## monoclinic zirconium titanium cobalt germanide Zr3TiCo4Ge4 [Pm], +2.4% uniaxial deformation along [100]
r²SCAN results
atomic volume: 15.1 Å3/atom